Calculated properties

Formula	Case	Functional	Remark	Log10 of the net rate per site in s⁻¹, ignoring competing reactions (150 °C)	Log10 of the net rate per site in s⁻¹, ignoring competing reactions (250 °C)	Log10 of the net rate per site in s⁻¹, ignoring competing reactions (350 °C)
amorphous SiO2 film surface with an areal OH density of 4.1/nm²	reaction Mo(CO)6 → Mo(CO)5* + CO at a full inhibitor layer of benzotriazole (bound by benzotriazole + OH* → C6H4N3* + H2O; 2.1 per nm²), less one molecule per cell,, 1.45 nm² supercell, gas pressure 10 Pa	transition-state theory on HSE06-D3(BJ)//r2SCAN+rVV10	not checked against measurements; one patch of a glass that a learned potential made; the reference layer relaxed to a lower form; the slab has a lower form; with estimated vibrations	-8.7	-7.0	-5.8
amorphous Al2O3 film surface with an areal OH density of 7.2/nm²	reaction O-H* + Mo(MeCp)(CO)2(NO) → O-Mo(CO)2(NO)* + MeCpH (Mo(MeCp)(CO)2(NO) = dicarbonyl(methylcyclopentadienyl)(nitrosyl)molybdenum) at a full inhibitor layer of acetic acid (bound by AcOH + OH* → C2H3O2* + H2O; 5.4 per nm²), less one molecule per cell,, 1.11 nm² supercell, gas pressure 10 Pa	transition-state theory on ωB97M-V//r2SCAN+rVV10	not checked against measurements; a higher saddle may lie on the way; an unconfirmed saddle; one patch of a glass that a learned potential made; the reference layer relaxed to a lower form; the slab has a lower form; with estimated vibrations	-28.6	-23.5	-20.1